Computed values

Task: estimate the anisotropic Eliashberg theory in r2SCAN result for lanthanum silver silicide (LaAg<sub>2</sub>Si<sub>2</sub>) (space group I4/mmm, #139).
Answer: Tc within anisotropic Migdal-Eliashberg theory at the r2SCAN level 0.0 K

Task: estimate the anisotropic Eliashberg theory in r2SCAN result for Heusler YAu<sub>2</sub>In (space group Fm-3m, #225).
Answer: Tc within anisotropic Migdal-Eliashberg theory at the r2SCAN level 1.7 K

Task: estimate the anisotropic Eliashberg theory in r2SCAN result for the Zr-Nb-Ga compound Zr<sub>7</sub>NbGa<sub>4</sub> (space group P-3m1, #164).
Answer: Tc within anisotropic Migdal-Eliashberg theory at the r2SCAN level 1.1 K

Task: estimate the anisotropic Eliashberg theory in r2SCAN result for MgIn2 (space group Cmmm).
Answer: Tc within anisotropic Migdal-Eliashberg theory at the r2SCAN level 1.5 K